| Compound | Symmetry | System | Method | Remark | Result |
|---|---|---|---|---|---|
| ScCu2Si2 | I4/mmm, #139 | r2SCAN-relaxed structure | r2SCAN meta-GGA | - | ballistic conductance per area (across the (001) plane) 0.388 ×10¹⁵ S/m²; ballistic conductance per area (across the (100) plane) 0.415 ×10¹⁵ S/m²; ballistic conductance per area (across the (110) plane) 0.401 ×10¹⁵ S/m²; ballistic conductance per area (across the (101) plane) 0.416 ×10¹⁵ S/m²; ballistic conductance per area (across the (111) plane) 0.399 ×10¹⁵ S/m² |
| LaPt2B | P6222, #180 | r2SCAN-relaxed structure | r2SCAN meta-GGA | - | ballistic conductance per area (across the (0001) plane) 0.296 ×10¹⁵ S/m²; ballistic conductance per area (across the (10-10) plane) 0.222 ×10¹⁵ S/m²; ballistic conductance per area (across the (11-20) plane) 0.224 ×10¹⁵ S/m²; ballistic conductance per area (across the (10-11) plane) 0.250 ×10¹⁵ S/m² |
| TaReSi | P-62m, #189 | r2SCAN-relaxed structure | DFT (PBEsol) | - | ballistic conductance per area (across the (0001) plane) 0.532 ×10¹⁵ S/m²; ballistic conductance per area (across the (10-10) plane) 0.376 ×10¹⁵ S/m²; ballistic conductance per area (across the (11-20) plane) 0.378 ×10¹⁵ S/m²; ballistic conductance per area (across the (10-11) plane) 0.523 ×10¹⁵ S/m² |
| rock-salt TiC | Fm-3m | r2SCAN structure | HSE06 hybrid DFT | - | ballistic conductance per area (across the (001) plane) 0.298 ×10¹⁵ S/m²; ballistic conductance per area (across the (110) plane) 0.315 ×10¹⁵ S/m²; ballistic conductance per area (across the (111) plane) 0.329 ×10¹⁵ S/m² |
| Rh4Pb5 | Fmmm, #69 | r²SCAN geometry, a < b < c setting | HSE06 hybrid DFT | - | ballistic conductance per area (across the (111) plane) 0.245 ×10¹⁵ S/m² |
| ZrNiH | Cmcm | r2SCAN structure, axes a < c < b | LAK | - | ballistic conductance per area (across the (001) plane) 0.769 ×10¹⁵ S/m²; ballistic conductance per area (across the (100) plane) 0.917 ×10¹⁵ S/m²; ballistic conductance per area (across the (010) plane) 0.354 ×10¹⁵ S/m²; ballistic conductance per area (across the (110) plane) 0.879 ×10¹⁵ S/m²; ballistic conductance per area (across the (101) plane) 0.855 ×10¹⁵ S/m²; ballistic conductance per area (across the (011) plane) 0.731 ×10¹⁵ S/m² |
| Nb4AlC3 | P63/mmc, #194 | r2SCAN-relaxed structure | r2SCAN meta-GGA | - | ballistic conductance per area (across the (0001) plane) 0.240 ×10¹⁵ S/m²; ballistic conductance per area (across the (10-10) plane) 0.371 ×10¹⁵ S/m²; ballistic conductance per area (across the (11-20) plane) 0.376 ×10¹⁵ S/m²; ballistic conductance per area (across the (10-11) plane) 0.370 ×10¹⁵ S/m² |
| PdBi | Cmc21 | r2SCAN structure, axes b < a < c | DFT (PBEsol) | - | ballistic conductance per area (across the (001) plane) 0.483 ×10¹⁵ S/m²; ballistic conductance per area (across the (100) plane) 0.496 ×10¹⁵ S/m²; ballistic conductance per area (across the (010) plane) 0.493 ×10¹⁵ S/m²; ballistic conductance per area (across the (110) plane) 0.527 ×10¹⁵ S/m²; ballistic conductance per area (across the (101) plane) 0.493 ×10¹⁵ S/m²; ballistic conductance per area (across the (011) plane) 0.506 ×10¹⁵ S/m² |
| Ta2Se | P4/nmm, #129 | r2SCAN-relaxed structure | HSE06 hybrid DFT | without dispersion, so weakly bound layers or chains may lie too far apart | ballistic conductance per area (across the (001) plane) 0.207 ×10¹⁵ S/m²; ballistic conductance per area (across the (100) plane) 0.399 ×10¹⁵ S/m²; ballistic conductance per area (across the (110) plane) 0.363 ×10¹⁵ S/m²; ballistic conductance per area (across the (101) plane) 0.387 ×10¹⁵ S/m²; ballistic conductance per area (across the (111) plane) 0.361 ×10¹⁵ S/m² |
| Mg4Ir7As6 | Im-3m | r2SCAN structure | LAK | - | ballistic conductance per area (across the (001) plane) 0.263 ×10¹⁵ S/m²; ballistic conductance per area (across the (110) plane) 0.286 ×10¹⁵ S/m²; ballistic conductance per area (across the (111) plane) 0.301 ×10¹⁵ S/m² |
| Heusler LiNi2Sn | - | r2SCAN-relaxed structure | HSE06 hybrid DFT | the lattice has imaginary phonons at 295 K in one or more functionals | ballistic conductance per area (across the (001) plane) 1.00 ×10¹⁵ S/m²; ballistic conductance per area (across the (110) plane) 1.01 ×10¹⁵ S/m²; ballistic conductance per area (across the (111) plane) 1.05 ×10¹⁵ S/m² |
| LaOs2B2 | Fddd, #70 | r²SCAN geometry, a < b < c setting | HSE06 hybrid DFT | - | ballistic conductance per area (across the (001) plane) 0.276 ×10¹⁵ S/m²; ballistic conductance per area (across the (100) plane) 0.166 ×10¹⁵ S/m²; ballistic conductance per area (across the (010) plane) 0.324 ×10¹⁵ S/m²; ballistic conductance per area (across the (110) plane) 0.226 ×10¹⁵ S/m²; ballistic conductance per area (across the (101) plane) 0.222 ×10¹⁵ S/m²; ballistic conductance per area (across the (011) plane) 0.314 ×10¹⁵ S/m² |